Calculations on the •C≡Si3 defect near the interface of SiO2 on polar-face 4H-SiC in model 3 (1.0 Å into the 4H-SiC from interface 2, the C face, (000-1), of 4H-SiC against SiO2) with HSE06 (remark: one site in one model; this method failed its lab check) yield a (0/-1) charge transition level above the VBM of 4H-SiC of 1.88 eV, an ε(0/-1) relative to the conduction band minimum of 4H-SiC, measured downward of 1.25 eV, a Fermi level above the amorphous SiO2 VBM at which charge states 0 and -1 have equal formation energy of 4.53 eV and an E_c − E(0/-1), amorphous SiO2 of 2.94 eV.